* BaNiP [Cmce]: r2SCAN ⟨q_Bader⟩(Ba) 1.25 e, ⟨q_Bader⟩(Ni) -0.16 e, ⟨q_Bader⟩(P) -1.09 e
* Ba₃Dy₄O₉ [R32]: r2SCAN ⟨q_Bader⟩(Ba) 1.53 e, ⟨q_Bader⟩(Dy) 2.11 e, ⟨q_Bader⟩(O) -1.45 e
* Co₄Ge₂La [P4₂/mnm]: r2SCAN ⟨q_Bader⟩(La) 1.39 e, ⟨q_Bader⟩(Co) -0.04 e, ⟨q_Bader⟩(Ge) -0.61 e
* KZnScCl6 [P-31c]: r2SCAN+rVV10 ⟨q_Bader⟩(K) 0.88 e, ⟨q_Bader⟩(Zn) 1.24 e, ⟨q_Bader⟩(Sc) 2.03 e, ⟨q_Bader⟩(Cl) -0.69 e